DFT results

DFT-r2SCAN predicts that V_O+F near the SiO2/Si0.5Ge0.5(001) interface, with the Si0.5Ge0.5 strained to Si (0.3 Å deep in Si0.5Ge0.5, measured from interface 1) (remark: one site in one model; a metastable level in HSE06; the same calculation in HSE06 missed its lab check) has an ε(+1/0) − E_VBM, Si0.5Ge0.5 of 0.22 eV and an ε(0/-1) − E_VBM, Si0.5Ge0.5 of 0.14 eV.